Relaxed structures from a DFT study of Al on In's site at the In core of the 30° Shockley partial in InP (F-43m)

They can include metastable forms and reference structures, such as a clean host or a free molecule. Learned potentials proposed many of the starting structures, and made any amorphous part.

The defect in the dipole's cell (AlIn287P288, charge +1, net moment 1 μB), relaxed in r2SCAN:
576
Lattice="22.3452 -20.4671 0.9988 21.172 20.4671 -0.9253 0 0 16.707" pbc="T T T"
P 13.006 9.787 -0.403
P 27.513 9.776 -0.253
In 15.432 10.636 -0.281
In 29.912 10.629 -0.343
P 15.461 13.202 -0.264
P 17.896 6.387 -0.227
P 25.144 6.37 -0.189
In 20.314 7.226 -0.189
In 27.546 7.223 -0.244
P 20.284 9.781 -0.209
In 22.697 10.627 -0.202
P 22.698 13.183 -0.167
In 17.889 14.041 -0.18
In 25.105 14.033 -0.2
P 22.818 2.965 -0.101
In 25.221 3.816 -0.12
P 17.961 16.599 -0.092
P 25.129 16.588 -0.12
In 20.386 17.469 -0.067
In 15.862 0.44 0.036
In 22.947 0.412 0.03
P 13.524 -0.483 0.14
In 13.55 -3.038 0.292
In 27.991 -2.978 0.251
P 30.525 -7.236 0.397
P 32.972 -3.752 0.388
In 11.177 -6.573 0.482
In 32.945 -6.336 0.492
P 11.228 -4.057 0.493
P 8.74 -7.296 0.618
In 6.348 -3.012 0.736
In 35.41 -2.916 0.834
P 6.393 -0.448 0.868
In 4.059 0.466 0.985
P 42.944 -0.438 1.082
In 40.548 0.428 1.138
P 35.619 -0.376 1.23
P 4.406 3 1.24
In 6.859 3.829 1.303
P 6.921 6.386 1.42
In 35.89 3.88 1.483
P 9.976 -0.642 1.63
P 33.447 3.187 1.581
P 35.968 6.43 1.553
In 9.359 7.2 1.617
P 11.893 2.919 1.717
In 31.146 7.269 1.702
P 31.134 9.814 1.727
In 11.794 10.666 1.667
In 14.304 3.824 1.845
P 14.245 6.381 1.764
P 28.76 6.386 1.837
P 16.652 9.788 1.817
In 26.311 10.626 1.843
In 28.86 3.829 1.882
P 21.526 6.375 1.907
In 16.668 7.229 1.85
In 23.937 7.222 1.899
P 23.904 9.778 1.884
In 19.073 10.631 1.878
P 19.091 13.19 1.911
P 26.305 13.181 1.875
In 21.506 14.043 1.93
P 31.261 -0.45 2.007
P 19.19 2.975 1.958
P 26.456 2.973 1.962
In 21.603 3.82 1.977
P 21.565 16.602 2.018
In 23.977 17.467 1.994
P 24.167 -0.444 2.127
In 12.245 0.407 2.142
In 19.354 0.426 2.139
In 26.557 0.421 2.109
In 21.929 -16.62 2.24
P 16.953 -0.428 2.187
P 19.518 -17.483 2.282
P 22.002 -14.063 2.329
In 24.419 -13.213 2.337
In 21.992 -6.394 2.34
P 21.927 -3.839 2.266
In 17.104 -2.982 2.299
In 24.338 -2.995 2.277
In 33.499 0.711 2.251
In 17.196 -13.192 2.39
P 24.442 -10.654 2.37
P 17.199 -10.641 2.423
In 19.607 -9.795 2.372
In 26.863 -9.811 2.416
P 26.854 -7.251 2.387
P 19.581 -7.24 2.357
In 14.752 -6.407 2.445
P 14.71 -3.85 2.407
P 29.231 -3.841 2.366
In 31.647 -2.953 2.406
In 29.275 -6.401 2.463
In 9.963 -3.107 2.475
P 31.727 -10.69 2.563
In 12.373 -9.823 2.565
P 12.357 -7.274 2.607
P 34.163 -7.223 2.605
In 7.535 -6.445 2.715
In 36.597 -6.399 2.816
P 7.56 -3.892 2.774
In 7.823 0.425 2.8
P 36.656 -3.835 2.898
In 39.105 -3.009 3.002
P 2.97 -0.44 3.091
In 0.582 0.435 3.142
P 39.372 -0.46 3.216
In 36.985 0.375 3.303
P 8.134 2.925 3.375
P 37.07 2.96 3.54
In 10.592 3.721 3.745
P 10.584 6.305 3.728
In 34.776 7.272 3.656
In 32.379 3.992 3.781
P 32.348 6.518 3.801
In 13.001 7.209 3.835
P 13.006 9.783 3.774
In 29.929 10.645 3.829
In 27.556 7.235 3.927
P 27.526 9.789 3.921
In 15.431 10.632 3.897
P 15.457 13.197 3.915
P 15.529 2.969 3.971
P 30.044 2.968 3.975
In 17.955 3.818 4.029
In 25.238 3.823 4.044
P 17.887 6.376 3.951
P 25.154 6.378 3.986
In 20.307 7.223 3.988
P 20.285 9.781 3.968
In 22.699 10.633 3.975
P 22.713 13.193 4.009
In 17.883 14.037 4.002
In 25.123 14.051 3.976
In 30.133 0.393 4.142
P 22.833 2.972 4.071
P 17.946 16.596 4.095
P 25.188 16.612 4.056
In 20.367 17.461 4.115
P 27.745 -0.452 4.22
P 20.588 -0.436 4.218
In 15.663 0.424 4.236
In 22.981 0.42 4.21
P 23.126 -17.475 4.325
In 25.548 -16.615 4.334
In 18.296 -16.626 4.373
P 25.627 -14.058 4.43
In 20.795 -13.209 4.422
P 23.207 -7.244 4.435
In 18.379 -6.393 4.448
P 18.321 -3.839 4.381
P 25.564 -3.849 4.384
In 20.722 -2.988 4.35
In 27.98 -2.998 4.428
P 13.224 -0.438 4.368
P 18.386 -14.065 4.464
In 28.052 -13.213 4.499
P 20.811 -10.65 4.458
P 28.089 -10.65 4.516
In 16.003 -9.796 4.522
In 23.226 -9.802 4.454
P 15.977 -7.246 4.517
In 25.626 -6.406 4.464
P 32.988 -3.733 4.548
In 13.477 -2.989 4.473
P 13.604 -10.654 4.619
In 30.517 -9.803 4.63
P 30.532 -7.227 4.569
In 11.114 -6.362 4.668
In 32.95 -6.321 4.661
P 11.059 -3.771 4.686
P 8.736 -7.268 4.793
In 6.434 -3.004 4.904
In 35.456 -2.975 4.998
P 6.733 -0.444 4.994
In 4.287 0.425 5.13
In 33.6 0.68 5.079
P 42.891 -0.446 5.277
In 40.51 0.431 5.341
P 35.832 -0.468 5.432
P 4.44 2.98 5.407
In 6.881 3.813 5.46
P 6.931 6.376 5.582
In 35.955 3.91 5.655
P 35.983 6.452 5.732
In 9.363 7.201 5.786
In 11.793 10.667 5.84
P 11.843 2.884 5.925
P 33.568 3.117 5.855
P 14.231 6.358 5.946
In 31.142 7.295 5.907
P 31.132 9.836 5.916
In 14.276 3.793 6.034
In 28.824 3.833 6.041
P 28.762 6.389 6.011
In 16.657 7.217 6.027
P 16.648 9.779 5.996
In 26.31 10.621 6.016
P 19.196 2.977 6.129
P 26.432 2.969 6.147
In 21.608 3.822 6.146
P 21.527 6.376 6.081
In 23.937 7.221 6.071
P 23.903 9.776 6.059
In 19.07 10.626 6.055
P 19.092 13.186 6.087
P 26.299 13.174 6.056
In 21.508 14.043 6.103
P 31.506 -0.369 6.219
P 21.57 16.602 6.187
In 23.982 17.476 6.154
P 16.97 -0.436 6.284
P 24.172 -0.443 6.32
In 19.364 0.426 6.275
In 26.565 0.417 6.299
In 21.917 -16.615 6.415
P 19.502 -17.478 6.451
P 21.999 -14.058 6.505
In 24.414 -13.201 6.515
P 24.445 -10.643 6.546
P 19.584 -7.234 6.542
In 21.996 -6.392 6.521
P 14.711 -3.856 6.533
P 21.93 -3.837 6.453
P 29.264 -3.818 6.534
In 17.103 -2.988 6.455
In 24.343 -2.995 6.459
In 17.214 -13.181 6.565
P 17.206 -10.63 6.607
In 19.615 -9.788 6.553
In 26.868 -9.8 6.596
P 26.867 -7.238 6.563
In 14.759 -6.41 6.602
In 29.291 -6.384 6.637
In 31.68 -2.906 6.569
In 12.105 0.4 6.563
P 31.727 -10.69 6.736
In 12.376 -9.822 6.697
P 12.361 -7.276 6.696
P 34.161 -7.222 6.777
In 7.53 -6.459 6.903
In 9.928 -3.106 6.915
In 36.599 -6.418 7.004
P 7.529 -3.911 6.994
P 36.657 -3.856 7.095
In 39.098 -3.003 7.191
P 3 -0.428 7.186
In 7.681 0.442 7.227
In 0.604 0.436 7.272
P 39.342 -0.45 7.435
In 36.975 0.463 7.507
P 8.09 2.962 7.577
P 9.933 -0.632 7.74
P 37.108 3.01 7.735
In 34.771 7.297 7.828
In 10.561 3.741 7.941
P 10.575 6.32 7.907
P 13.005 9.788 7.949
In 32.369 3.927 7.952
P 32.364 6.467 7.976
In 12.996 7.214 8.011
In 29.911 10.636 8.018
P 15.56 2.976 8.144
P 17.895 6.389 8.128
In 27.546 7.225 8.102
P 20.285 9.781 8.146
P 27.514 9.777 8.099
In 15.433 10.631 8.078
P 15.462 13.196 8.102
P 30.018 3.002 8.152
In 17.974 3.837 8.201
In 25.215 3.82 8.225
P 25.144 6.374 8.163
In 20.314 7.226 8.164
In 22.698 10.627 8.151
P 22.7 13.183 8.187
In 17.888 14.041 8.178
In 25.106 14.033 8.154
P 25.13 16.588 8.235
In 30.202 0.458 8.256
P 22.813 2.966 8.25
P 17.958 16.603 8.273
In 20.385 17.469 8.292
P 20.542 -0.431 8.398
P 27.821 -0.439 8.382
In 15.86 0.442 8.39
In 22.947 0.414 8.387
P 23.127 -17.474 8.493
In 25.554 -16.617 8.494
In 20.705 -2.983 8.526
P 13.523 -0.481 8.493
In 18.343 -16.611 8.566
P 18.396 -14.054 8.644
P 25.629 -14.059 8.596
In 20.806 -13.201 8.604
P 20.821 -10.644 8.637
In 23.235 -9.796 8.634
P 23.219 -7.238 8.613
In 18.366 -6.387 8.626
In 25.637 -6.396 8.64
P 18.298 -3.83 8.56
P 25.585 -3.837 8.56
In 13.55 -3.036 8.646
In 28.006 -2.991 8.597
In 28.058 -13.226 8.666
P 28.089 -10.659 8.691
In 15.99 -9.788 8.699
P 15.957 -7.234 8.698
P 30.526 -7.233 8.748
P 32.966 -3.751 8.726
P 13.578 -10.62 8.796
In 30.515 -9.81 8.806
In 11.178 -6.57 8.836
In 32.946 -6.341 8.839
P 11.228 -4.055 8.846
P 8.74 -7.29 8.975
In 6.349 -3.013 9.09
In 35.416 -3.008 9.171
P 6.394 -0.449 9.224
In 4.061 0.466 9.342
P 42.949 -0.438 9.449
In 40.557 0.431 9.519
P 35.715 -0.451 9.556
P 4.405 3.001 9.593
In 6.858 3.83 9.655
In 35.982 3.921 9.849
P 6.92 6.386 9.773
P 35.974 6.458 9.902
P 9.976 -0.642 9.983
In 33.553 0.671 10.005
In 9.359 7.201 9.97
In 11.793 10.666 10.019
P 11.894 2.919 10.071
P 33.56 3.154 10.088
P 14.244 6.382 10.118
In 31.149 7.279 10.076
P 31.135 9.823 10.091
In 14.304 3.824 10.199
In 28.805 3.846 10.236
P 28.761 6.397 10.188
In 16.669 7.228 10.206
P 16.652 9.788 10.177
P 23.905 9.778 10.238
In 19.074 10.63 10.232
In 26.312 10.625 10.196
P 26.306 13.18 10.228
P 19.191 2.976 10.312
P 26.424 2.967 10.319
In 21.604 3.822 10.332
P 21.526 6.376 10.261
In 23.936 7.222 10.252
P 19.092 13.189 10.267
In 21.507 14.042 10.284
In 23.978 17.466 10.349
P 31.376 -0.44 10.427
P 21.566 16.6 10.374
P 16.949 -0.427 10.54
P 24.186 -0.442 10.473
In 12.245 0.408 10.496
In 19.35 0.427 10.491
In 26.584 0.416 10.45
P 19.516 -17.477 10.649
In 21.932 -16.617 10.599
P 21.933 -3.836 10.618
In 24.346 -2.993 10.629
P 22.004 -14.059 10.685
In 17.212 -13.181 10.743
In 24.422 -13.21 10.692
P 24.447 -10.649 10.724
In 19.614 -9.789 10.726
P 19.586 -7.235 10.71
P 26.863 -7.243 10.741
In 21.997 -6.391 10.693
P 29.252 -3.827 10.721
In 17.104 -2.98 10.653
P 17.204 -10.631 10.775
In 26.868 -9.805 10.771
In 14.754 -6.404 10.8
In 29.285 -6.395 10.819
P 14.71 -3.848 10.761
In 9.964 -3.107 10.829
In 31.686 -2.988 10.786
P 31.725 -10.689 10.916
In 12.376 -9.819 10.919
P 12.358 -7.271 10.961
P 34.159 -7.222 10.959
In 7.537 -6.445 11.073
P 7.561 -3.893 11.129
In 36.593 -6.4 11.181
In 7.825 0.426 11.154
P 36.639 -3.832 11.276
In 39.088 -3 11.359
P 2.973 -0.442 11.449
In 0.587 0.435 11.504
P 39.308 -0.441 11.574
In 36.936 0.467 11.69
P 8.135 2.926 11.728
P 37.073 3.019 11.947
In 34.773 7.264 12.018
In 10.593 3.722 12.098
P 10.584 6.307 12.081
P 13.005 9.785 12.127
In 32.343 3.925 12.234
P 32.357 6.463 12.153
In 13.001 7.21 12.188
In 29.931 10.641 12.196
P 15.529 2.969 12.325
P 29.993 2.996 12.332
P 17.888 6.374 12.306
P 25.152 6.378 12.34
In 20.307 7.221 12.343
In 27.552 7.238 12.281
P 20.286 9.78 12.322
P 27.525 9.791 12.276
In 15.429 10.638 12.255
In 22.7 10.631 12.329
P 15.452 13.204 12.278
In 25.124 14.049 12.33
P 22.83 2.971 12.428
In 17.956 3.817 12.384
In 25.234 3.825 12.412
P 22.715 13.191 12.363
In 17.88 14.042 12.354
P 17.939 16.602 12.445
P 25.191 16.611 12.409
In 22.979 0.419 12.549
In 30.158 0.459 12.506
In 20.364 17.461 12.468
P 20.586 -0.438 12.565
P 27.779 -0.445 12.56
In 15.662 0.424 12.591
P 23.129 -17.475 12.682
In 25.551 -16.614 12.689
P 18.32 -3.841 12.734
P 25.572 -3.842 12.736
In 20.722 -2.99 12.702
P 13.223 -0.438 12.722
In 18.319 -16.61 12.753
P 18.388 -14.053 12.824
P 25.627 -14.058 12.784
In 20.8 -13.203 12.779
P 20.813 -10.645 12.814
In 23.228 -9.799 12.809
P 23.21 -7.241 12.789
In 18.378 -6.395 12.801
In 25.629 -6.401 12.818
In 13.476 -2.99 12.828
In 27.991 -2.994 12.782
In 28.052 -13.214 12.853
P 28.088 -10.651 12.871
In 16 -9.801 12.877
P 15.975 -7.25 12.87
P 30.527 -7.23 12.928
P 32.979 -3.75 12.933
P 13.6 -10.663 12.973
In 30.516 -9.806 12.985
In 11.115 -6.365 13.024
In 32.948 -6.337 13.025
P 11.059 -3.773 13.04
P 8.737 -7.272 13.153
In 6.435 -3.004 13.258
P 6.737 -0.443 13.347
In 35.425 -2.924 13.363
In 4.293 0.425 13.484
P 42.871 -0.445 13.626
P 35.627 -0.376 13.712
In 40.485 0.43 13.693
P 4.444 2.979 13.76
In 6.883 3.813 13.813
P 6.932 6.376 13.936
In 35.897 3.909 14.076
P 35.967 6.449 14.099
In 9.364 7.201 14.139
In 11.795 10.667 14.196
P 11.843 2.884 14.278
P 14.23 6.359 14.3
In 31.155 7.253 14.271
P 16.648 9.779 14.348
P 31.137 9.801 14.272
P 33.468 3.186 14.386
In 14.276 3.793 14.388
P 21.528 6.374 14.436
P 28.756 6.397 14.364
In 16.657 7.216 14.381
In 23.937 7.22 14.428
P 23.902 9.775 14.414
In 19.07 10.626 14.406
In 26.308 10.62 14.372
P 19.092 13.187 14.436
P 26.299 13.173 14.41
P 19.195 2.974 14.484
P 26.444 2.972 14.508
In 21.607 3.82 14.504
In 28.836 3.848 14.451
In 21.508 14.042 14.455
P 21.571 16.602 14.537
In 23.983 17.475 14.505
P 16.971 -0.439 14.637
P 31.345 -0.434 14.6
In 19.365 0.423 14.626
In 26.549 0.417 14.628
P 24.16 -0.445 14.658
P 19.511 -17.482 14.82
In 21.923 -16.616 14.775
P 21.928 -3.839 14.804
In 17.102 -2.991 14.809
In 24.34 -2.996 14.81
P 21.997 -14.059 14.861
In 17.202 -13.188 14.928
In 24.413 -13.203 14.87
P 24.441 -10.646 14.9
In 19.608 -9.793 14.908
P 19.58 -7.238 14.895
P 26.856 -7.246 14.919
In 21.993 -6.395 14.875
P 14.71 -3.862 14.887
P 29.237 -3.835 14.899
In 12.105 0.4 14.917
In 33.595 0.685 14.915
P 17.198 -10.637 14.963
In 26.864 -9.806 14.951
In 14.757 -6.417 14.957
In 29.278 -6.399 14.998
In 31.656 -2.961 14.963
P 31.728 -10.69 15.091
In 12.374 -9.834 15.056
P 12.359 -7.286 15.051
P 34.161 -7.224 15.138
In 7.529 -6.458 15.258
P 7.529 -3.911 15.349
In 9.928 -3.106 15.269
In 36.588 -6.383 15.357
P 36.634 -3.816 15.454
In 39.086 -3.002 15.542
P 2.998 -0.429 15.535
In 0.601 0.434 15.617
In 7.683 0.443 15.58
P 39.294 -0.448 15.773
In 36.899 0.424 15.849
P 8.091 2.962 15.931
P 9.934 -0.633 16.093
P 37.093 2.981 16.101
In 34.732 7.254 16.201
In 10.562 3.741 16.294
P 10.575 6.32 16.26
P 32.338 6.343 16.335
Al 32.347 3.963 16.353
In 12.997 7.213 16.365
P 15.559 2.974 16.498
P 30.142 3.049 16.5
In 30.113 0.472 16.632
In 17.972 3.835 16.555
P 27.746 -0.428 16.73
P 23.134 -17.477 16.847
In 25.559 -16.618 16.847
P 20.541 -0.435 16.75
In 18.318 -16.62 16.919
P 25.63 -14.061 16.949
P 18.294 -3.838 16.913
P 25.574 -3.838 16.913
In 20.701 -2.988 16.879
P 18.388 -14.062 17.001
In 20.797 -13.207 16.958
In 28.059 -13.228 17.02
P 28.089 -10.662 17.045
P 20.815 -10.649 16.99
In 23.229 -9.8 16.988
P 23.213 -7.242 16.967
In 18.358 -6.395 16.981
In 25.63 -6.397 16.995
In 15.973 -9.808 17.056
P 15.95 -7.249 17.052
P 13.561 -10.654 17.153
In 30.515 -9.811 17.161
